Simulation summary

According to r2SCAN on r2SCAN+rVV10 geometries, one H2O molecule in GeSe with an amorphous structure (remark: not checked against measurements; a learned potential made the glass) has a solution energy at the lowest site (from the free gas, negative if bound, median over 5 cells) of -0.33 eV.

At the r2SCAN on r2SCAN+rVV10 geometries level, one HCl molecule in GeS2 with an amorphous structure (remark: not checked against measurements; a learned potential made the glass; for the intact gas, which may also react with the glass) shows a solution energy at the lowest site (from the free gas, negative if bound, median over 5 cells) of -0.20 eV.

According to PBE0-D3(BJ) on r2SCAN+rVV10 geometries, one Kr atom in Al2SiO5 with an amorphous structure (remark: not checked against measurements; a learned potential made the glass; in some cells counted from a lower form of the glass) has a solution energy at the lowest site (from the free gas, negative if bound, median over 5 cells) of 0.54 eV.

At the PBE0-D3(BJ) on r2SCAN+rVV10 geometries level, one Cl2 molecule in amorphous TiSi2O6 (remark: not checked against measurements; a learned potential made the glass; for the intact gas, which may also react with the glass; in some cells counted from a lower form of the glass) shows a solution energy at the lowest site (from the free gas, negative if bound, median over 5 cells) of -0.52 eV.